First-principles data

DFT-r2SCAN gives Ta2Co2Pd (space group P4/mbm, #127) a volume of 14.2 Å³/atom. DFT-r2SCAN gives CaAg2NpS4 (space group I-4m2, #119) a volume of 22.0 Å³/atom. DFT-r2SCAN gives KNbB2O6 (space group Pmn2_1, #31) a volume of 13.6 Å³/atom. DFT-r2SCAN predicts that zinc silicon diarsenide (space group R3m, #160) has a volume of 21.8 Å³/atom. r2SCAN+rVV10 gives Rb2TlInCl6 (space group P2_1/c, #14) a volume of 31.0 Å³/atom. DFT-r2SCAN predicts that Sc4AsS3 (space group Cmmm, #65) has a volume of 18.4 Å³/atom. DFT-r2SCAN predicts that Pd15PtBi4 (space group P4/mmm, #123) has a volume of 16.8 Å³/atom. DFT-r2SCAN gives NaSrCdF6 (space group P312, #149) a volume of 16.1 Å³/atom. r2SCAN+rVV10 predicts that ordered CdTe0.25Se0.25S0.5 (space group I-42m, #121) has a volume of 28.1 Å³/atom. r2SCAN+rVV10 gives GaSiTe (space group R-3m, #166) a volume of 26.6 Å³/atom. r2SCAN+rVV10 gives KPdNpSe3 (space group Cmcm, #63) a volume of 25.8 Å³/atom. r2SCAN+rVV10 predicts that CsCaAs (space group P4/nmm, #129) has a volume of 36.3 Å³/atom. r2SCAN+rVV10 gives KPb2SbCl8 (space group P2/m, #10) a volume of 31.1 Å³/atom. DFT-r2SCAN gives Y2CoPt4Ge3 (space group P-4m2, #115) a volume of 18.1 Å³/atom. r2SCAN+rVV10 predicts that Ca11Sb10 (space group I4/mmm, #139) has a volume of 29.4 Å³/atom. DFT-r2SCAN gives Ba2PtGaAl2 (space group P4mm, #99) a volume of 27.7 Å³/atom. DFT-r2SCAN gives AmClF2 (space group Cmcm, #63) a volume of 17.5 Å³/atom. DFT-r2SCAN predicts that cesium calcium orthophosphate (space group P2_1/m, #11) has a volume of 17.2 Å³/atom. DFT-r2SCAN gives Li3LaSb2 (space group P-3m1, #164) a volume of 23.2 Å³/atom. DFT-r2SCAN gives Ti2Cu2Ga3 (space group Cmcm, #63) a volume of 14.4 Å³/atom. DFT-r2SCAN gives Ag3Rh2NpS6 (space group C2/m, #12) a volume of 18.3 Å³/atom. DFT-r2SCAN gives La2Ru2Zn (space group Immm, #71) a volume of 21.4 Å³/atom. r2SCAN+rVV10 predicts that AuScSnSe3 (space group Pnma, #62) has a volume of 24.5 Å³/atom. DFT-r2SCAN gives Rh4CuZn3 (space group I4/mmm, #139) a volume of 13.2 Å³/atom.